Computed values

Q: What does PBEsol give for monoclinic MnFe3Ni4 [P2/m, monoclinic] (-1.5% (001) biaxial strain)?
A: The theoretical band gap is 0.00 eV.